Relaxed structures from a DFT study of the reaction Sb(CH3)3(g) → Sb(CH3)2* + CH3* (dissociative adsorption; Sb(CH3)2 goes to the Sb atom and CH3 to the Al atom) at two bonded surface atoms (bare Al and bare Sb) on clean AlSb(110)

They can include metastable forms and reference structures, such as a clean host or a free molecule. Learned potentials proposed many of the starting structures, and made any amorphous part.

A slab (Al30C3H21Sb31), relaxed in r2SCAN+rVV10 with the first 24 atoms held:
85
Lattice="13.0637 0 0 0 12.3166 0 0 0 27.5" pbc="T T F"
H 2.177 3.626 6
H 6.532 3.626 6
H 10.886 3.626 6
H 2.177 9.784 6
H 6.532 9.784 6
H 10.886 9.784 6
H 0 0.912 6.114
H 4.355 0.912 6.114
H 8.709 0.912 6.114
H 0 7.071 6.114
H 4.355 7.071 6.114
H 8.709 7.071 6.114
Al 0 0 7.404
Al 4.355 0 7.404
Al 8.709 0 7.404
Sb 2.177 4.619 7.404
Sb 6.532 4.619 7.404
Sb 10.886 4.619 7.404
Al 0 6.158 7.404
Al 4.355 6.158 7.404
Al 8.709 6.158 7.404
Sb 2.177 10.777 7.404
Sb 6.532 10.777 7.404
Sb 10.886 10.777 7.404
Al 2.176 3.002 9.546
Al 2.181 9.158 9.547
Al 6.53 9.156 9.544
Al 10.884 9.158 9.547
Sb 4.356 1.468 9.602
Sb 8.71 1.465 9.606
Sb 13.061 1.465 9.603
Al 6.534 3.006 9.554
Al 10.886 3.005 9.551
Sb 0 7.624 9.608
Sb 4.355 7.616 9.61
Sb 8.709 7.621 9.607
Sb 2.177 4.524 11.748
Al 4.359 12.232 11.747
Al 13.054 12.221 11.742
Sb 6.535 4.525 11.764
Sb 10.89 4.525 11.762
Al 0.003 6.077 11.759
Al 4.356 6.071 11.765
Al 8.71 6.074 11.758
Sb 2.176 10.683 11.753
Sb 6.531 10.676 11.752
Sb 10.879 10.671 11.761
Al 8.705 12.23 11.754
Sb 4.367 1.506 13.901
Sb 8.702 1.498 13.914
Sb 13.061 1.478 13.901
Sb 0.008 7.639 13.939
Sb 4.35 7.621 13.926
Sb 8.704 7.639 13.931
Al 2.172 3.028 13.983
Al 10.887 3.034 14.009
Al 6.534 3.071 14.035
Al 2.196 9.187 13.992
Al 6.515 9.181 13.993
Al 10.888 9.182 14.011
Al 8.683 5.603 15.606
Al 13.058 5.578 15.586
Al 0.001 11.772 15.574
Al 4.381 11.79 15.556
Al 8.735 11.777 15.568
Al 4.322 5.834 15.883
Sb 2.164 4.29 16.317
Sb 2.202 10.521 16.332
Sb 6.551 10.506 16.33
Sb 10.87 4.325 16.361
Sb 6.505 4.354 16.38
Sb 10.898 10.489 16.364
H 1.346 7.882 18.147
Sb 3.915 7.038 18.338
C 1.865 7.293 18.901
H 4.394 9.636 18.903
H 1.408 6.309 18.993
H 5.864 8.696 19.231
C 4.783 8.72 19.342
H 3.949 4.597 19.485
H 5.509 5.391 19.777
C 4.43 5.532 19.769
H 1.834 7.813 19.857
H 4.503 8.651 20.393
H 4.085 5.847 20.754

A slab (Al30C3H21Sb31), relaxed in r2SCAN+rVV10 with the first 24 atoms held:
85
Lattice="13.0637 0 0 0 12.3166 0 0 0 27.5" pbc="T T F"
H 2.177 3.626 6
H 6.532 3.626 6
H 10.886 3.626 6
H 2.177 9.784 6
H 6.532 9.784 6
H 10.886 9.784 6
H 0 0.912 6.114
H 4.355 0.912 6.114
H 8.709 0.912 6.114
H 0 7.071 6.114
H 4.355 7.071 6.114
H 8.709 7.071 6.114
Al 0 0 7.404
Al 4.355 0 7.404
Al 8.709 0 7.404
Sb 2.177 4.619 7.404
Sb 6.532 4.619 7.404
Sb 10.886 4.619 7.404
Al 0 6.158 7.404
Al 4.355 6.158 7.404
Al 8.709 6.158 7.404
Sb 2.177 10.777 7.404
Sb 6.532 10.777 7.404
Sb 10.886 10.777 7.404
Al 6.533 3.002 9.545
Al 2.179 9.156 9.544
Al 6.527 9.158 9.547
Al 10.888 9.158 9.547
Sb -0.001 1.464 9.606
Sb 4.353 1.467 9.603
Sb 8.711 1.464 9.604
Al 2.175 3.006 9.554
Al 10.886 3.005 9.551
Sb 0 7.621 9.606
Sb 4.353 7.617 9.61
Sb 8.708 7.625 9.607
Sb 6.529 4.526 11.746
Al 4.35 12.231 11.747
Al 8.717 12.218 11.741
Sb 2.172 4.527 11.763
Sb 10.881 4.526 11.76
Al 4.351 6.073 11.765
Al 8.704 6.078 11.759
Al 13.06 6.076 11.759
Sb 2.178 10.674 11.753
Sb 6.531 10.681 11.755
Sb 10.893 10.669 11.761
Al 0.003 12.228 11.753
Sb 0.004 1.498 13.911
Sb 4.339 1.507 13.899
Sb 8.71 1.479 13.896
Sb 0.003 7.641 13.933
Sb 4.359 7.618 13.931
Sb 8.699 7.638 13.941
Al 6.535 3.028 13.978
Al 10.884 3.035 14.007
Al 2.171 3.071 14.032
Al 2.194 9.18 13.995
Al 6.511 9.186 13.996
Al 10.882 9.183 14.014
Al 0.025 5.602 15.604
Al 8.714 5.575 15.586
Al 4.325 11.794 15.558
Al 8.701 11.78 15.576
Al 13.033 11.778 15.568
Al 4.389 5.825 15.883
Sb 6.547 4.279 16.317
Sb 2.154 10.509 16.331
Sb 6.504 10.523 16.334
Sb 10.903 4.325 16.36
Sb 2.202 4.35 16.379
Sb 10.868 10.493 16.365
H 7.336 7.931 18.206
Sb 4.785 7.026 18.342
H 7.308 6.305 18.946
C 6.831 7.283 18.919
H 4.309 9.625 18.903
H 2.834 8.69 19.22
C 3.914 8.71 19.339
H 4.708 4.574 19.468
H 3.174 5.406 19.794
C 4.256 5.519 19.769
H 6.851 7.739 19.909
H 4.186 8.64 20.392
H 4.626 5.815 20.75
